First-principles data

formula  space group  case  theory  remark  result
Tl2Ba2HfNb2O10  Cmcm  -  DFT-r2SCAN  -  cell volume per atom 15.4 Å3/atom
CaCo3As8O16  P-4n2  -  r²SCAN+U  -  cell volume per atom 14.8 Å3/atom
half-Heusler ZrIrAs  F-43m  -  DFT-r2SCAN  -  bulk modulus B 170 GPa
SrBe3O4  P-62c  ion: He, by: interstitial, directions: 1  r²SCAN (on a learned potential's structures, which DFT didn't relax again where its forces were small, with any size correction from that potential's own relaxations)  -  Em (He_i, lowest-barrier path) 1.91 eV
LiWMoAl2B2  Cmcm  hydrogen interstitial (H_i)  DFT-r2SCAN  -  binding energy for single-H insertion -0.10 eV; volume change on inserting one H atom 5.9 Å^3; change in total magnetic moment of the cell on adding one H atom 0.00 μB
BaLuAgSe3  Cmcm  -  DD-r²SCANH with spin-orbit coupling  -  DD-r²SCANH direct–fundamental gap difference Eg,dir − Eg 0.30 eV
Ni17Al12Si20  I-43m  -  DFT-r2SCAN  -  bulk modulus B 163 GPa
Sr11Sb4Te5  Cc  -  r²SCAN+rVV10  -  ΔHf -1.61 eV/atom
Na3SbO(010) slab  P-1  -  DFT-r2SCAN  perhaps lowered by a distortion  surface formation energy 0.36 J/m2
Y2CoRuGa2  Pmc2_1  -  DFT-r2SCAN  -  cell volume per atom 18.6 Å3/atom
TaIO5  Pm  -  DFT-r2SCAN  -  total magnetic moment per atom 0.00 μB per atom
MgCd4O5  C2/m  -  DFT-r2SCAN  -  total magnetic moment per atom 0.00 μB per atom